Calculated properties

CsTa7Mo6N18 (#189)
functional: r²SCAN+rVV10
density: 9.22 g/cm³
cohesive energy: 6.56 eV/atom
states at Fermi level: 0.363 per eV per atom

Pt5Sb3 (Pbam)
functional: r2SCAN
density: 14.37 g/cm³
energy above competing phases: 138 meV/atom
cohesive energy: 4.73 eV/atom
states at Fermi level: 0.44 per eV per atom

Ni<sub>37</sub>Ir<sub>2</sub>O<sub>40</sub> (P-1)
functional: r²SCAN+U
density: 7.19 g/cm³
energy above competing phases: 51 meV/atom

Rh<sub>4</sub>As<sub>3</sub>Se<sub>5</sub> (R3)
functional: r2SCAN
density: 7.96 g/cm³
energy above competing phases: 30 meV/atom
cohesive energy: 4.19 eV/atom
states at Fermi level: 0.40 per eV per atom

CaCdO2 (I41/amd)
functional: r2SCAN
density: 5.74 g/cm³
energy above competing phases: -1 meV/atom
cohesive energy: 4.45 eV/atom

CsAgZrTe<sub>2</sub>S (Pnma)
functional: r²SCAN+rVV10
density: 5.60 g/cm³
energy above competing phases: 5 meV/atom
cohesive energy: 4.17 eV/atom

NiIrSn<sub>2</sub> (P-3m1)
functional: r2SCAN
density: 11.07 g/cm³
energy above competing phases: 15 meV/atom
cohesive energy: 4.82 eV/atom
states at Fermi level: 0.43 per eV per atom

Ti<sub>2</sub>V<sub>2</sub>O<sub>7</sub> (C2/m)
functional: r²SCAN+U
density: 3.86 g/cm³
energy above competing phases: 89 meV/atom

Mg<sub>4</sub>MnRh<sub>6</sub>P<sub>6</sub> (Im-3m)
functional: PBEsol
density: 6.80 g/cm³
energy above competing phases: 30 meV/atom
states at Fermi level: 0.34 per eV per atom

Ni2PtP (Cmcm)
functional: LDA
density: 12.44 g/cm³
energy above competing phases: -36 meV/atom
states at Fermi level: 0.38 per eV per atom

Pt15TcS16 (#82)
functional: r2SCAN
density: 10.59 g/cm³
cohesive energy: 4.80 eV/atom

CsGdF<sub>4</sub> (Pnma)
functional: r2SCAN
density: 6.09 g/cm³
energy above competing phases: 22 meV/atom
cohesive energy: 5.29 eV/atom